Calculated properties

Q: What does r2SCAN give for tetragonal CaTiO3 perovskite (+2.4% biaxial strain in the (001) plane)?
A: The lattice constant a is 5.501 Å, the lattice constant c is 7.684 Å, the density is 3.883 g/cm³, the mean distance to the nearest neighbour is 2.055 Å, the shortest distance from Ti to its first shell of neighbours is 1.921 Å and the longest distance from Ti to its first shell of neighbours is 1.987 Å.
As measured, unstrained CaTiO3 (Pnma) has a density of 3.98 g/cm³ (298 K). As measured, unstrained CaTiO3 (tetragonal I4/mcm) has a = 5.498, c = 7.783 Å (high-temperature phase, above 1498 K transition).

Task: estimate the PBEsol result for WNbMo2 [P2/m] (on the lattice of TaNbMo2).
Answer: density of states within about 0.2 eV of the Fermi level 0.462 states/eV per atom, mean Fermi velocity 7.314 10⁵ m/s, Drude plasma energy (mean over directions) 7.092 eV and resistivity times mean free path, ρλ (mean over directions) 8.796 10⁻¹⁶ Ω m²

Q: What does PBEsol give for Cu4GeSiO8 [I-4, No. 82]?
A: The density of states within about 0.4 eV of the Fermi level is 0.693 states/eV per atom, the spin polarisation near the Fermi level is -36.59 % and the largest spin moment on one atom is 0.465 μB.

Q: What does PET-OMAD-S (machine-learned potential) give for TaNbP2 [R-3m]?
A: The elastic constant C44 is 100.8 GPa, the Poisson's ratio (Hill average) is 0.365, the longitudinal speed of sound in a polycrystal is 5.438 km/s, the transverse speed of sound in a polycrystal is 2.505 km/s and the elastic Debye temperature is 334.4 K.

Task: estimate the PBEsol+D3(BJ) result for LiGaO2 [P4/mmm, No. 123] (remark: without LO-TO splitting).
Answer: highest zone-center phonon 699 cm⁻¹

Q: What does rSCAN give for half-Heusler ScPtSb [F-43m]?
A: The volume is 21.4 Å³ per atom.

Task: estimate the PBEsol result for RbNaCO3 [P3m1, No. 156].
Answer: lattice constant a 5.554 Å, lattice constant c 7.100 Å, density 2.950 g/cm³, mean distance to the nearest neighbour 1.755 Å, shortest distance from Na to its first shell of neighbours 2.411 Å and longest distance from Na to its first shell of neighbours 3.416 Å

Q: What does PBE+U give for Ag6FeO4 [P63mc, No. 186]?
A: The volume is 15.2 Å³ per atom.